Calculated properties

Q: What does DFT (r2SCAN) give for a (110)-oriented surface of inverse spinel magnesium indate (P4<sub>1</sub>22, #91)?
A: The ionisation energy is 6.11 eV.

Q: What does DFT (r2SCAN) give for the (100) surface of Cu2CdGe3S8 (C2)?
A: The ionisation energy is 5.93 eV.

Q: What does DFT (r2SCAN) give for a (010)-oriented surface of orthorhombic Cs<sub>3</sub>NaCu<sub>2</sub>Te<sub>2</sub>S (Cmcm, #63)?
A: The ionisation energy is 3.49 eV.

Q: What does r2SCAN+U give for a (010)-oriented surface of triclinic KNiH<sub>9</sub>C<sub>2</sub>O<sub>10</sub> (P-1, #2)?
A: The ionisation energy is 5.35 eV.